Calculated properties

We ran r²SCAN+rVV10 on an interstitial Mn atom in cadmoselite (CdSe) and found that its Q_Bader(Mn), q = +2 is 1.15 e and its Q_Bader(Mn), q = +1 is 0.97 e. When randomly distributed Al vacancies in Ni3Al (Pm-3m) (defect site fraction 12.0/100 overall, 48% on Al sites, spin-polarized with FM initial guess) is calculated with DFT-PBEsol (remark: the lattice partly rebuilt itself on relaxing; a cell changed shape, which a film might not allow), the typical Al–Al NN distance is 3.33 Å, the typical interatomic distance from aluminum to the closest nickel atom is 2.41 Å and the typical Ni–Ni NN distance is 2.39 Å.